DFT results

hexagonal lanthanum oxysulphide, +4.5% biaxial strain parallel to (0001), zero out-of-plane strain
functional: optB86b-vdW
total energy per atom referenced to zero strain: 52.16 meV per atom
average in-plane stress (tensile positive): 8.543 GPa

ZrNi2In5 (I4/mmm, No. 139), +0.5% equibiaxial strain in (001)
functional: PET-MAD-S 1.6 (machine-learned potential)
total energy per atom referenced to zero strain: 0.404 meV per atom
average in-plane stress (tensile positive): 0.689 GPa

Sn2Si4C3Ge3 (Pmm2, No. 25), +1% equibiaxial strain in (010)
functional: MACE-MPA-0 (machine-learned potential)
total energy per atom referenced to zero strain: 1.734 meV per atom
average in-plane stress (tensile positive): 1.573 GPa

Ti2Fe2Rh2GaAl (P-4m2), +4.5% shear strain between [100] and [001]
functional: BEEF-vdW
total energy per atom referenced to zero strain: 9.406 meV per atom
shear stress: 5.036 GPa

ordered W0.5Mo0.5O3 (R3m, No. 160), -1.5% equibiaxial strain in (0001)
functional: r²SCAN
total energy per atom referenced to zero strain: 5.184 meV per atom
average in-plane stress (tensile positive): -3.744 GPa

NbCo2 (P63/mmc, No. 194), uniaxial strain ∥ [0001]: -1.5%, transverse dimensions constant
functional: MACE-MPA-0 (machine-learned potential)
total energy per atom referenced to zero strain: 2.478 meV per atom
axial stress under uniaxial loading (tensile positive): -4.218 GPa

MoPt2Se5Te (Cm, No. 8), under uniaxial strain of -0.75% in the [010] direction
functional: r2SCAN+rVV10
total energy per atom referenced to zero strain: 0.471 meV per atom
axial stress under uniaxial loading (tensile positive): -0.838 GPa

Ga2Al2B3As7 (R3m, No. 160), +3% biaxial strain parallel to (0001), zero out-of-plane strain
functional: PET-OMAD-S (machine-learned potential)
total energy per atom referenced to zero strain: 19.10 meV per atom
average in-plane stress (tensile positive): 5.164 GPa

Ca2Pt2In (C2/c, No. 15), +1% equibiaxial strain in (100)
functional: SevenNet-0 (machine-learned potential)
total energy per atom referenced to zero strain: 0.845 meV per atom
average in-plane stress (tensile positive): 0.562 GPa

GeSnSTe (R3m, No. 160), [11-20]–[0001] shear strain: +3.6%
functional: r²SCAN
total energy per atom referenced to zero strain: 2.947 meV per atom
shear stress: 0.974 GPa

YWO4 (Cmmm, No. 65), +1.5% equibiaxial strain in (010)
functional: SevenNet-l3i5 (machine-learned potential)
total energy per atom referenced to zero strain: 8.535 meV per atom
average in-plane stress (tensile positive): 6.495 GPa

GaSiO3 (P-31m), +2.25% shear strain between [1-100] and [0001]
functional: MACE-MPA-0 (machine-learned potential)
total energy per atom referenced to zero strain: 0.637 meV per atom
shear stress: 0.763 GPa

B-tantalum(V) oxide, under uniaxial strain of -4.5% in the [100] direction
functional: MACE-MPA-0 (machine-learned potential)
total energy per atom referenced to zero strain: 18.92 meV per atom
axial stress under uniaxial loading (tensile positive): -10.80 GPa

anti-Ruddlesden–Popper Ca4Bi2O, [001]–[100] shear strain: +2.4%
functional: PET-OMat-S (machine-learned potential)
total energy per atom referenced to zero strain: 1.220 meV per atom
shear stress: 0.604 GPa

MgTa2O6 (P42/mnm), -4.5% biaxial strain in the (001) plane
functional: MACE-MPA-0 (machine-learned potential)
total energy per atom referenced to zero strain: 51.74 meV per atom
average in-plane stress (tensile positive): -16.39 GPa

In2AlN2As (P3m1, No. 156), -2% equibiaxial strain in (0001)
functional: GAM
remark: doubtful
total energy per atom referenced to zero strain: 7.667 meV per atom

Li2MgSiS4 (I-4, No. 82), -1% equibiaxial strain in (001)
functional: PET-MAD-S 1.6 (machine-learned potential)
total energy per atom referenced to zero strain: 0.536 meV per atom
average in-plane stress (tensile positive): -0.430 GPa

InBi (P4/nmm), -3.6% biaxial strain in the (100) plane
functional: PET-OMat-S (machine-learned potential)
total energy per atom referenced to zero strain: 6.841 meV per atom
average in-plane stress (tensile positive): -0.374 GPa

UAu2 (Cmmm, No. 65), +2% equibiaxial strain in (001)
functional: GGA-PBEsol
remark: doubtful
total energy per atom referenced to zero strain: 14.17 meV per atom

thortveitite-type indium digermanate, -3.6% equibiaxial strain in (100)
functional: r²SCAN
total energy per atom referenced to zero strain: 21.40 meV per atom
average in-plane stress (tensile positive): -7.143 GPa

antiperovskite Li3SeH, +0.5% equibiaxial strain in (111)
functional: PET-OMat-S+D3(BJ) (machine-learned potential)
total energy per atom referenced to zero strain: 0.204 meV per atom
average in-plane stress (tensile positive): 0.571 GPa

SC16 gallium monoarsenide (Pa-3, No. 205), under uniaxial strain of -1.5% in the [111] direction
functional: rSCAN
total energy per atom referenced to zero strain: 1.836 meV per atom
axial stress under uniaxial loading (tensile positive): -1.849 GPa

MgHg4S5 (P3m1), -2% uniaxial strain along [1-100]
functional: GGA-PBEsol
total energy per atom referenced to zero strain: 1.329 meV per atom
axial stress under uniaxial loading (tensile positive): -0.838 GPa

chromium(III) nitride (P63/mmc, No. 194), under uniaxial strain of -1% in the [1-100] direction
functional: MACE-MPA-0 (machine-learned potential)
total energy per atom referenced to zero strain: 0.684 meV per atom
axial stress under uniaxial loading (tensile positive): -2.756 GPa